First-principles data

Within r2SCAN, a (100)-oriented surface of barium silicide Ba₂Si (Pnma) (Ba-terminated, with Ba beneath) is found to have an outer atoms move out from slab middle (Ba) of -0.60 Å.

Within r2SCAN, a random solid solution of In₁.₃Sc₀.₇Si₂O₇ (C2/m) is found to have a formation energy of -2.83 eV/atom.

Within r²SCAN with HSE06 band edges, the point defect F_O in benitoite-type BaSi₄O₉ (site 6k at 0.4 0.26 0.25, in the growth that favours it most) is found to have a formation energy with Fermi level at valence band top (charge +1) of -1.35 eV, a formation energy with Fermi level at valence band top (charge 0) of 3.36 eV and a formation energy with Fermi level at valence band top (charge -1) of 6.46 eV.

Within r2SCAN, P_Si-Sb_Si in Si is found to have a lowest energy found relative to the nearest pair (charge +2, 3.85 Å apart) of -0.26 eV, a lowest energy found relative to the nearest pair (charge +2, 4.52 Å apart) of -0.29 eV and a lowest energy found relative to the nearest pair (charge +2, 5.45 Å apart) of -0.34 eV.

The point defect Si_Ga in wurtzite GaSb (P6₃mc) was studied in HSE06, where its transition level above valence band (+1/0) equals 0.74 eV and its transition level below conduction band (+1/0) equals 0.00 eV.

Within HSE06, Sn on Ga's site next to Zn on Ga's site in β-Ga2O3 (C2/m) is found to have a transition level above valence band (+2/+1) of 0.33 eV, a transition level below conduction band (+2/+1) of 3.85 eV, a transition level above valence band (+1/0) of 0.55 eV and a transition level below conduction band (+1/0) of 3.64 eV.

A (100)-oriented surface of calcium silver zirconium fluoride CaAg₂ZrF₈ (I4̄) (F-terminated, with F and 2 F beneath, from the bulk band edges) was studied in HSE06, where its ionization energy equals 7.38 eV.

The point defect Va_O in barium titanium oxide BaTi₂O₅ (Pnma) (site 4c at 0.27 0.25 0.72, in the growth that favours it most) was studied in r²SCAN with HSE06 band edges (remark: further charges may be stable), where its formation energy with Fermi level at valence band top (charge +2) equals -5.85 eV, its formation energy with Fermi level at valence band top (charge +1) equals -2.13 eV and its formation energy with Fermi level at valence band top (charge 0) equals 2.40 eV.

The point defect F_S in Ir1 P1 S1 (P2₁3) was studied in HSE06, where its transition level above valence band (+1/0) equals 1.92 eV, its transition level below conduction band (+1/0) equals 0.79 eV, its transition level above valence band (0/-1) equals 2.32 eV and its transition level below conduction band (0/-1) equals 0.39 eV.

Within r²SCAN with HSE06 band edges, Ge1 O5 Sr3 (P4/ncc) (remark: only lower bounds) is found to have a p type limit above valence band of 0.86 eV and a n type limit below conduction band of 0.74 eV.

Within r2SCAN, the (10-11) surface of Ba3ZnO4 (R-3c) (ending in half a plane of O over Ba) is found to have a surface energy of 0.90 J/m2.

Within r2SCAN, C_Si-Oᵢ in 4H-SiC (remark: C_Si–O_i(+3) can rearrange into a lower defect; the host may rearrange around C_Si–O_i(+3); C_Si–O_i can rearrange into a lower defect) is found to have a metastable transition level above valence band (+3/+2) of -0.16 eV.

Ce on Bi's site in Sr2Bi2O5 (P21/m) (site 2e at 0.62 0.25 0.04, in the growth that favours it most) was studied in r²SCAN with HSE06 band edges (remark: further charges may be stable), where its formation energy with Fermi level at valence band top (charge +1) equals -0.68 eV.

A (010)-oriented surface of iron vanadium molybdenum oxide FeVMoO₇ (P1̄) (O-terminated, with FeO₄ beneath) was studied in r²SCAN+U, where its outer atoms move out from slab middle (O) equals -0.14 Å.

the AgScCr₂O₈·2H₂O(010) surface (P1̄) (H-terminated, with half a plane of O₂H₂ and O beneath, from the bulk band edges) was studied in HSE06, where its ionization energy equals 7.05 eV.

A (101)-oriented surface of strontium rhodium oxide Sr₂RhO₄ (I4/mmm) (terminated by half a plane of O, with Sr beneath) was studied in r2SCAN, where its tensile surface stress averaged over directions equals 0.9 N/m.